Simulation summary

crystal & space group & functional & remark & result \\
\hline
CdNpBr6 & C2/m & r2SCAN+rVV10 & - & electric field gradient V$_{zz}$ at Cd 6.93 ×10²¹ V/m²; Cd-site field-gradient asymmetry parameter 0.03 \\
GaSiSe$_3$ & P$\bar{3}$1m & r2SCAN+rVV10 & - & electron density-of-states effective mass 0.28 m₀; effective density of states at the conduction band edge at room temperature 3.7e+18 cm⁻³; E$_{CB2}$ − E$_{CB1}$ 0.10 eV; m$_h$* 1.0 m₀; density-of-states mass m$_d$* for holes 4.7 m₀; valence band effective density of states N$_v$ at room temperature 2.6e+20 cm⁻³ \\
NbCoB$_3$ & Cmcm & r2SCAN & metallic, and in good metals electrons carry most of the heat & Pugh's ductility index (B/G) 1.43; longitudinal acoustic velocity 9.07 km s⁻¹; shear sound velocity 5.45 km s⁻¹; v$_m$ 6.03 km s⁻¹; T$_D$ 874 K; minimum lattice thermal conductivity 2.6 W/(m·K) \\
NaPu2Cl8 & C2/m & r2SCAN+rVV10 & - & DOS(E$_F$) (with SOC) 1.01 per eV per atom \\
CsLa(CO$_3$)$_2$ & C2/c & r2SCAN & - & electric field gradient V$_{zz}$ at Cs 3.06 ×10²¹ V/m²; Cs-site field-gradient asymmetry parameter 0.99; magnitude of the Cs quadrupole coupling constant 0.253 MHz; maximum cesium nuclear quadrupole resonance (NQR) frequency 0.049 MHz; electric field gradient V$_{zz}$ at La -9.42 ×10²¹ V/m²; La-site field-gradient asymmetry parameter 0.72 \\
CeIr$_2$P$_2$ & P4/nmm & r2SCAN & - & theoretical band-gap energy (incl. SOC) 0.00 eV \\
lacunar spinel GaTa$_4$Se$_8$ & - & r2SCAN & - & DOS at the Fermi level 0.56 per eV per atom \\
Y$_6$C$_3$TeS$_2$ & C2/m & r2SCAN & - & volume-specific absorption cross-section σ$_{abs}$/V of a small sphere in H₂O (400–700 nm) 12 μm²/μm³; volume-specific absorption cross-section σ$_{abs}$/V of a small sphere in H₂O (700–1350 nm) 3.8 μm²/μm³ \\
BaAl$_2$Se$_4$ & I422 & r2SCAN+rVV10 shifted to the HSE06 gap & - & real part of the refractive index at 589 nm with the electric field perpendicular to c 2.28; refractive index along the c axis at 589 nm 2.37 \\
RbCaVBr$_6$ & P312 & r2SCAN+U+rVV10 shifted to the HSE06 gap & - & absorption threshold for vertical transitions at α = 1 μm⁻¹ 2.83 eV; theoretical absorption onset relative to the band gap 0.16 eV; absorption threshold for vertical transitions at α = 10 μm⁻¹ 4.03 eV; direct absorption coefficient at 589 nm 0.00 per μm; ideal PCE at 0.5 μm absorber thickness (direct transitions only) 4.9 % \\
PdSiSe$_3$ & C2/m & r2SCAN+rVV10 & - & energy spacing of the two uppermost valence bands 0.09 eV \\
Li$_3$Y$_2$PaS$_6$ & C2/m & HSE06 & - & theoretical band-gap energy 0.00 eV \\
kroehnkite Na$_2$Cu(SO$_4$)$_2$·2H$_2$O & - & r2SCAN+U & - & Weiss temperature θ$_W$ 1.2 K \\
Cs$_2$CoO$_3$ & Cmce & HSE06 & - & theoretical minimum direct band gap 3.09 eV \\
La$_2$TeF$_4$ & R$\bar{3}$m & r2SCAN & - & energy spacing of the two uppermost valence bands 0.00 eV \\
CrRh3Pt2 & Cmmm & r2SCAN & - & Cr-projected spin moment magnitude from a calculation with spin-orbit coupling 2.59 Bohr magnetons \\